| compound | space group | case | functional | a-axis lattice thermal conductivity of a single 100 nm grain [W m-1 K-1] | κL along b in a single 100 nm grain [W m-1 K-1] | grain-interior phonon thermal conductivity parallel to c at 100 nm grain size [W m-1 K-1] |
|---|---|---|---|---|---|---|
| rhombohedral Sr3In(BO3)3 | R-3, #148 | T/K = 600 | r²SCAN | 1.0 | 1.0 | 1.3 |